HSE predicts that tetragonal ordered Sn0.3Si0.7 in I-4m2 (-3% uniaxial strain along [110]) has a computed energy gap of 0.00 eV.
optB88-vdW gives cubic CaIr2La in Fm-3m an E_form of -0.49 eV per atom.
GGA-PBEsol predicts that rhombohedral AsCd4P2Rb in R-3m has an E_form of -0.20 eV per atom.
r²SCAN predicts that Y4CS2 in Cmmm has an E_form of -1.57 eV per atom.